Crystal & Symmetry & Method & Linear dichroism in C K-edge XAS [Mb] & Energy of the first C K-edge peak below the conduction band minimum (BSE) [eV] \\
\hline
Sr$_2$OCN$_2$ & R$\bar{3}$m, no. 166 & BSE on r²SCAN & 20.60 & 3.1 \\